Calculated properties

transition-state theory on RPBE//r2SCAN+rVV10 gives the etch step (*O)3GeF + HF(g) → (*O)2GeF2 + *OH (HF breaking the Ge-O back bond; Ge in place of the reacting Si atom) on α-cristobalite SiO$_{2}$ cut along the (101) plane and hydroxylated to 4.9 Q³ Si–OH groups per nm² (A$_{cell}$ = 1.63 nm²) (remark: r2SCAN+rVV10 missed its lab check on barriers; a lower path may exist) a log₁₀ of the barrier-crossing rate (s⁻¹ per free site) from the gas phase at 25 °C and 1 Torr of -16.9, a log₁₀ of the barrier-crossing rate (s⁻¹ per free site) from the gas phase at 250 °C and 1 Torr of -8.7, a log₁₀ of the barrier-crossing rate (s⁻¹ per free site) from the gas phase at 600 °C and 1 Torr of -4.2, a log₁₀ of the surface reaction rate constant k (s⁻¹) from the adsorbed state at 25 °C of -12.2, a log₁₀ of the surface reaction rate constant k (s⁻¹) from the adsorbed state at 250 °C of -1.7 and a log₁₀ of the surface reaction rate constant k (s⁻¹) from the adsorbed state at 600 °C of 3.8.
transition-state theory on r2SCAN+rVV10 gives the etch step (*Si)(*SiF)2SiF + HF(g) → (*SiF)2SiF2 + *SiH (HF breaking the Si-Si back bond) on Si(110):F (1 F per top Si) (A$_{cell}$ = 1.25 nm²) (remark: this method missed its lab check on barriers) a log₁₀ of the barrier-crossing rate (s⁻¹ per free site) from the gas phase at 25 °C and 1 Torr of -19.8, a log₁₀ of the barrier-crossing rate (s⁻¹ per free site) from the gas phase at 250 °C and 1 Torr of -9.9, a log₁₀ of the barrier-crossing rate (s⁻¹ per free site) from the gas phase at 600 °C and 1 Torr of -4.6, a log₁₀ of the surface reaction rate constant k (s⁻¹) from the adsorbed state at 25 °C of -15.0, a log₁₀ of the surface reaction rate constant k (s⁻¹) from the adsorbed state at 250 °C of -3.5 and a log₁₀ of the surface reaction rate constant k (s⁻¹) from the adsorbed state at 600 °C of 2.6.
transition-state theory on rev-vdW-DF2//r2SCAN+rVV10 predicts that the reaction SiH3CH3(g) → SiH2CH3* + H* (dissociative adsorption) at the two atoms of one dimer (bare Si and bare Si) on clean Si(001)-(2×1) with one subsurface Ge atom just below the reaction site (in-plane supercell area 2.36 nm²) (remark: r2SCAN+rVV10 missed its lab check on barriers) has a log10 r (r in s⁻¹ per free site), from the gas phase at 1 Torr and 400 °C of 2.6, a log10 r (r in s⁻¹ per free site), from the gas phase at 1 Torr and 600 °C of 2.4, a log10 r (r in s⁻¹ per free site), from the gas phase at 1 Torr and 800 °C of 2.4, a log10 r (r in s⁻¹ per free site), from the gas phase at 1 Torr and 1000 °C of 2.4, a log10 k (s⁻¹) for barrier crossing from the adsorbed state, 400 °C of 9.5 and a log10 k (s⁻¹) for barrier crossing from the adsorbed state, 600 °C of 10.2.